Computed values

ωB97M-V without VV10//ωB97X-D3(BJ) gives gaseous SiI(NMe2)2 (name: bis(dimethylamido)iodosilicon) (remark: not checked against measurements) a mean electronic polarisability at zero frequency of 20.5 Å³.
ωB97M-V without VV10//ωB97X-D3(BJ) predicts that gaseous Nb(NtBu)H3 (name: (tert-butylimido)trihydridoniobium) (remark: not checked against measurements) has a mean electronic polarisability at zero frequency of 16.1 Å³.
ωB97M-V without VV10//ωB97X-D3(BJ) gives gaseous V(O)H (name: hydridooxovanadium) (remark: not checked against measurements) a mean electronic polarisability at zero frequency of 6.14 Å³.
ωB97M-V without VV10//ωB97X-D3(BJ) predicts that gaseous WH2Cl3 (name: trichlorodihydridotungsten) (remark: not checked against measurements; a structure keeps a stray imaginary mode) has a mean electronic polarisability at zero frequency of 13.1 Å³.
ωB97M-V without VV10//ωB97X-D3(BJ) predicts that gaseous Mo(iPr)Cl5 (name: pentachloro(isopropyl)molybdenum) (remark: not checked against measurements) has a mean electronic polarisability at zero frequency of 24.7 Å³.
ωB97M-V without VV10//ωB97X-D3(BJ) predicts that gaseous Ni(acac)2 (name: bis(acetylacetonato)nickel) (remark: not checked against measurements; a ground state's spin is unsure; spin-contaminated) has a mean electronic polarisability at zero frequency of 25.4 Å³.
ωB97M-V without VV10//ωB97X-D3(BJ) gives gaseous SnMe(NMe2) (name: (dimethylamido)(methyl)tin) (remark: not checked against measurements) a mean electronic polarisability at zero frequency of 14.4 Å³.
ωB97M-V without VV10//ωB97X-D3(BJ) predicts that gaseous HfH3(SH) (name: trihydrido(sulfanyl)hafnium) (remark: not checked against measurements) has a mean electronic polarisability at zero frequency of 10.1 Å³.
ωB97M-V without VV10//ωB97X-D3(BJ) predicts that gaseous SiMe3(iPr) (name: isopropyltrimethylsilane) (remark: not checked against measurements) has a mean electronic polarisability at zero frequency of 15.2 Å³.
ωB97M-V without VV10//ωB97X-D3(BJ) predicts that gaseous GaEt2 (name: diethylgallium) (remark: not checked against measurements) has a mean electronic polarisability at zero frequency of 13.9 Å³.
ωB97M-V without VV10//ωB97X-D3(BJ) predicts that gaseous NbF2Cl (name: chlorodifluoroniobium) (remark: not checked against measurements) has a mean electronic polarisability at zero frequency of 8.10 Å³.
ωB97M-V without VV10//ωB97X-D3(BJ) gives gaseous TeF6 (name: tellurium hexafluoride) (remark: not checked against measurements) a mean electronic polarisability at zero frequency of 5.91 Å³.
ωB97M-V without VV10//ωB97X-D3(BJ) gives gaseous AlHF2 (name: difluorohydridoaluminium) (remark: not checked against measurements) a mean electronic polarisability at zero frequency of 3.60 Å³.
ωB97M-V without VV10//ωB97X-D3(BJ) gives gaseous ZnMe(GeH3) (name: (germyl)(methyl)zinc) (remark: not checked against measurements) a mean electronic polarisability at zero frequency of 11.6 Å³.
ωB97M-V without VV10//ωB97X-D3(BJ) predicts that gaseous HfCp2Me (name: bis(cyclopentadienyl)(methyl)hafnium) (remark: not checked against measurements) has a mean electronic polarisability at zero frequency of 23.1 Å³.
ωB97M-V without VV10//ωB97X-D3(BJ) predicts that gaseous Mo(CO)4(NMe3) (name: tetracarbonyl(trimethylamine)molybdenum) (remark: not checked against measurements) has a mean electronic polarisability at zero frequency of 22.8 Å³.
ωB97M-V without VV10//ωB97X-D3(BJ) gives gaseous RuI(CO)4 (name: tetracarbonyliodoruthenium) (remark: not checked against measurements) a mean electronic polarisability at zero frequency of 20.0 Å³.
ωB97M-V without VV10//ωB97X-D3(BJ) predicts that gaseous Hf(MeCp)(NMe2) (name: (dimethylamido)(methylcyclopentadienyl)hafnium) (remark: not checked against measurements; a ground state's spin is unsure; spin-contaminated) has a mean electronic polarisability at zero frequency of 24.0 Å³.
ωB97M-V without VV10//ωB97X-D3(BJ) predicts that gaseous GaMe(O2CH) (name: (formato)(methyl)gallium) (remark: not checked against measurements) has a mean electronic polarisability at zero frequency of 9.50 Å³.
ωB97M-V without VV10//ωB97X-D3(BJ) gives gaseous SiEt3Cl (name: chlorotriethylsilane) (remark: not checked against measurements) a mean electronic polarisability at zero frequency of 16.8 Å³.
ωB97M-V without VV10//ωB97X-D3(BJ) predicts that gaseous GeCl2(OtBu) (name: (tert-butoxo)dichlorogermanium) (remark: not checked against measurements) has a mean electronic polarisability at zero frequency of 17.2 Å³.
ωB97M-V without VV10//ωB97X-D3(BJ) predicts that gaseous CHClI (name: chloroiodomethyl radical) (remark: not checked against measurements) has a mean electronic polarisability at zero frequency of 9.25 Å³.
ωB97M-V without VV10//ωB97X-D3(BJ) predicts that gaseous PbH3 (name: lead trihydride) (remark: not checked against measurements) has a mean electronic polarisability at zero frequency of 7.62 Å³.
ωB97M-V without VV10//ωB97X-D3(BJ) predicts that gaseous MnH(CO)2 (name: dicarbonylhydridomanganese) (remark: not checked against measurements; a ground state's spin is unsure) has a mean electronic polarisability at zero frequency of 11.9 Å³.